Computed values

## zinc metasilicate (ZnSiO₃) in R32
revPBE+D3 results
electron effective mass m*: 0.31 m0

## WSSe in P3̄m1, two-dimensional (2D) nanosheet, 1L
optB88-vdW results
electron effective mass m*: 0.39 m0

## LaNaOSe in R3m
DFT-r2SCAN results
electron effective mass m*: 0.51 m0

## ordered InAl₀.₅Ga₀.₅O₃ in R3
DFT (LDA) results
electron effective mass m*: 0.21 m0

## ordered Tl₃Si₀.₅Ge₀.₅F₇ in Cmmm
DFT-PBEsol results
electron effective mass m*: 0.48 m0

## As2SeS2 in Cm
PBE+D4 results
electron effective mass m*: 0.33 m0

## Sn2SiGeO8 in C2
PBE+D3(BJ) results
electron effective mass m*: 0.46 m0

## GeSb₂S₂Te₂ in R3m, two-dimensional (2D) nanosheet, 1L
r2SCAN+rVV10 results
electron effective mass m*: 0.16 m0

## wurtz-stannite SnCdLi₂S₄
DFT-r2SCAN results
electron effective mass m*: 0.29 m0

## magnesium metagermanate (MgGeO₃) in R32
DFT-PBEsol results
electron effective mass m*: 0.31 m0

## SnTiHf₂Y₄O₁₄ in C2/m
DFT-PBE results
electron effective mass m*: 1.71 m0

## SnSSe in Pm, two-dimensional (2D) nanosheet, 1L
PBE+D3 results
remark: doubtful
electron effective mass m*: 0.34 m0

## Li₈SeS₃O₁₆ in P1
DFT-PBE results
electron effective mass m*: 1.60 m0

## ordered Mg₀.₅Cd₀.₅Al₀.₅Ga₁.₅O₄ in R3m
DFT-PBEsol results
electron effective mass m*: 0.26 m0

## Cs4F2ICl in P4/m
DFT-PBEsol results
electron effective mass m*: 0.37 m0

## B2Al2AsPSb2 in R3m
PW91 results
electron effective mass m*: 0.33 m0

## ordered Cd₀.₂₅Mg₀.₅Hg₀.₂₅S₀.₂₅Te₀.₇₅ in Pmm2
DFT-PBE results
electron effective mass m*: 0.11 m0

## Sn₂HfSe₆ in C2/m, two-dimensional (2D) nanosheet, 2L
PBE+D3(BJ) results
remark: doubtful: the gap is so narrow that the bands may be inverted
electron effective mass m*: 0.78 m0

## Li4BrCl3 in Pm-3m
DFT-PBE results
electron effective mass m*: 0.44 m0

## SnGeSe2 in P21/m, sheet, 3 layers
SCAN results
electron effective mass m*: 0.20 m0

## NiTiY₂O₆ in P2₁/c
DFT-PBE results
remark: doubtful
electron effective mass m*: 1.32 m0

## CaPbTe2 in R-3m
DFT-PBE results
electron effective mass m*: 0.19 m0

## ordered HfS₀.₇₅Se₁.₂₅ in Cm, two-dimensional (2D) nanosheet, 2L
PBE+D3(BJ) results
remark: doubtful
electron effective mass m*: 0.36 m0

## TiTlKF₆ in P3m1
DFT-r2SCAN results
remark: doubtful
electron effective mass m*: 8.69 m0

## antimony sulfide (Sb₂S₃) in R3̄m, two-dimensional (2D) nanosheet, 3L
DFT (LDA) results
electron effective mass m*: 0.14 m0

## ordered Mg₀.₅Zn₂.₅Ga₀.₅Al₁.₅O₆ in Cm
DFT-PBE results
electron effective mass m*: 0.26 m0

## ReLiSrBaO₆ in F4̄3m
DFT-PBEsol results
electron effective mass m*: 0.91 m0

## ordered BiSbSe₀.₅S₀.₅Te₂, two-dimensional (2D) nanosheet
DFT-r2SCAN results
electron effective mass m*: 0.12 m0

## rhombohedral germanium selenide, two-dimensional (2D) nanosheet, 1L
rev-vdW-DF2 results
electron effective mass m*: 0.32 m0

## SnGe₂Si₂₁ in Cmm2
GLLB-SC results
electron effective mass m*: 0.21 m0

## ordered Sn₀.₅Ge₀.₅S₂ in P2/m
DFT-r2SCAN results
electron effective mass m*: 0.51 m0

## LiZnPTe4 in I-4
DFT-r2SCAN results
electron effective mass m*: 0.68 m0